DFT results

PBE run on zirconium chromium nickel boride (ZrCrNi2B2) [P-62m] finished: maximum atom-resolved spin moment = 1.210 μB
PBE+U run on SrB2MnO6 [R-3] finished: V/N = 11.3 Å^3/atom
PBEsol run on Al6PAs5 [Pm], -4.5% biaxial strain in the (001) plane finished: V/N = 21.0 Å^3/atom
PBE run on cobalt aluminum silicide (Co4Al3Si) [R3], -0.8% biaxial strain in the (0001) plane finished: V/N = 11.8 Å^3/atom
PBE run on Hf3Zr2C4N [R3m] finished: mean density of states in a window of roughly ±0.2 eV centred on EF = 0.159 states/eV per atom
PBEsol run on Nb2CuAl [Pmmm], +0.5% biaxial strain in the (001) plane finished: V/N = 15.5 Å^3/atom
B3LYP run on chalcopyrite CdSiAs2, +3% biaxial strain in the (001) plane finished: calculated minimum direct band gap = 1.136 eV [experimental value: unstrained CdSiAs2 (chalcopyrite, I-42d): band gap 1.55 eV (at Γ)]
r2SCAN run on MnAl2O4 spinel finished: a = 8.189 Å, mass density = 4.182 g/cm³, mean NN distance = 1.935 Å, shortest Al nearest-neighbour distance = 1.923 Å, maximum first-shell Al–neighbour separation r_max = 1.923 Å [experimental value: a = 8.271 Å (spinel), density 4.04 g/cm³ (galaxite, natural mineral)]
PBE run on tantalum selenide (TaSe2), nanosheet, +2% uniaxial strain in its plane, at right angles to a shortest lattice vector finished: work function φ = 5.43 eV
PBE run on LaTiBiO6 [P312] (remark: without LO-TO splitting) finished: highest optical phonon frequency at Γ = 611 1/cm
rigid-ion Morse (force field) run on SrGeO3 [R32], at 15 GPa (remark: without LO-TO splitting) finished: highest optical phonon frequency at Γ = 931 1/cm
PET-OMAD-S (machine-learned potential) run on lead tin magnesium sulfide (PbSnMgS3) [I4mm] finished: lowest ω_opt(Γ) (< 0 if imaginary) = -43.02 1/cm